When ZrMo3C4 in I4/mmm, no. 139 is calculated with GAM, the density of states within about 0.2 eV of the Fermi energy is 0.564 states/eV per atom. When KRb3Ag4Se4 in I4mm, no. 107 (strained +5.4% in shear between [001] and [110]) is calculated with HSE06, the softest optical mode frequency at q = 0 (negative if unstable) is 35.93 cm⁻¹. When CaYAu2Ge2 in P-3m1, no. 164 is calculated with HSE06, the computed electronic band gap is 0.0 eV. When Au3Ga3SSe5 in Cm, no. 8 is calculated with rVV10, the heat of formation is -0.2 eV/atom. When InAl4BSb6 in P3m1, no. 156 is calculated with r2SCAN (remark: without LO-TO splitting), the highest Γ-point phonon frequency is 545 cm⁻¹. When perovskite KZnF3 (at 20 gigapascals) is calculated with HSE06, the computed electronic band gap is 6.9 eV. We ran PET-MAD-S 1.6 (machine-learned potential) on AgZn2Ga in R3m, no. 160 and found that its mean atomic volume is 16 Å³ per atom. We ran MS-PBEl on Ti2CGe MAX phase in P6_3/mmc, no. 194 (biaxial ε∥ = +1.5%, (10-10) plane) and found that its density of states within about 0.2 eV of the Fermi energy is 0.403 states/eV per atom, its elastic strain energy is 6.738 meV per atom and its mean in-plane stress (negative in compression) is 5.142 GPa.